InGaZnO4 in a low-density amorphous state at 5.53 g/cm³, Zn atom (neighbours O at 1.92, 1.96 and 2.15 Å; H at 1.61 Å; nearest metal Zn at 2.83 Å; 1.61 Å from the defect) at interstitial H (charge -1; as H on metal; nearest metals Zn at 1.6 Å, Zn at 1.7 Å, Zn at 2.9 Å, Zn at 3.1 Å and In at 3.3 Å); r²SCAN (remark: such values missed their lab check; a learned potential made the glass; usually not the lowest form at this charge); ⁶⁷Zn quadrupolar coupling constant C_Q 24.6 MHz; electric field gradient asymmetry parameter 0.56